diamond cubic Si (Fd-3m, cubic), antimony–gold defect pair (Sb_Si–Au_Si), charge 0, spin 1, about C3v symmetry, nucleus: Si with 4 Si at 2.34 to 2.36 Å, 5.85 Å from the atom with the most spin, mean of 3 alike by r2SCAN on HSE06 geometries (remark: the ground state is unsure) -> integrated spin magnetization in the atom's Voronoi volume 0.020 electrons
o-HfO2 (Pca2_1, orthorhombic), lanthanum–fluorine defect pair (La_Hf–F_O), charge -1, spin 1/2, on the O site with 3 Hf at a mean 2.10 Å, about C1 symmetry, nucleus: Hf with 7 O at 2.05 to 2.25 Å, 3.14 Å from the atom with the most spin by DD-PBE0 on HSE06 geometries (remark: this charge is never the stable one; the electron may be partly the host's own) -> integrated spin magnetization in the atom's Voronoi volume 0.220 electrons
wurtzite AlN, titanium–hafnium defect pair (Ti_Al–Hf_Al), charge 0, spin 1, about C1 symmetry, nucleus: Hf with 4 N at 2.02 to 2.09 Å, part of the defect, 2.91 Å from the atom with the most spin by DD-PBE0 on HSE06 geometries -> integrated spin magnetization in the atom's Voronoi volume 0.255 electrons
HfZrO4 (Pc, monoclinic), yttrium–lanthanum defect pair (Y_Hf–La_Zr), polar orthorhombic phase, Hf and Zr in alternate (001) planes, charge -1, spin 1/2, about C1 symmetry, nucleus: Zr with 7 O at 2.03 to 2.31 Å, 2.13 Å from the atom with the most spin by r2SCAN on HSE06 geometries (remark: this charge is never the stable one) -> integrated spin magnetization in the atom's Voronoi volume -0.012 electrons
ZB GaAs, vacancy–silicon defect pair (V_As–Si_Ga), charge +1, spin 1/2, about Cs symmetry, nucleus: Ga with 4 As at 2.44 to 2.49 Å, 4.04 Å from the atom with the most spin, mean of 2 alike by DD-PBE0 on HSE06 geometries (remark: this charge is never the stable one) -> integrated spin magnetization in the atom's Voronoi volume 0.027 electrons
rutile SnO2 (P42/mnm), N on O's site next to Sb on Sn's site, charge +1, spin 1/2, about Cs symmetry, nucleus: Sn with 5 O at 2.02 to 2.07 Å and 1 N at 2.14 Å, 2.14 Å from the atom with the most spin by r2SCAN on HSE06 geometries -> integrated spin magnetization in the atom's Voronoi volume -0.006 electrons
alpha-quartz SiO2, potassium–aluminum defect pair (K_i–Al_Si), charge +1, spin 1/2, about C1 symmetry, nucleus: Si with 4 O at 1.60 to 1.63 Å, 3.47 Å from the atom with the most spin by r2SCAN on HSE06 geometries (remark: HSE06, which gave the structure, may spread the hole too far) -> integrated spin magnetization in the atom's Voronoi volume -0.002 electrons
m-ZrO2, yttrium–chlorine defect pair (Y_Zr–Cl_O), charge -1, spin 1/2, on the O site with 3 Zr at a mean 2.09 Å, about C1 symmetry, nucleus: Zr with 7 O at 2.06 to 2.29 Å, 3.11 Å from the atom with the most spin by r2SCAN on HSE06 geometries -> integrated spin magnetization in the atom's Voronoi volume 0.178 electrons